Simulation summary

| compound | system | method | remark | electronic adsorption energy ΔE$_{ads}$, exothermic negative [eV] |
|---|---|---|---|---|
| Si(nPr)Cl3 adsorbed on Si(100)-(2×1), with one H on each dimer atom | coverage 0.85 per nm², intact | rev-vdW-DF2//r²SCAN+rVV10 | not checked against measurements | -0.41 |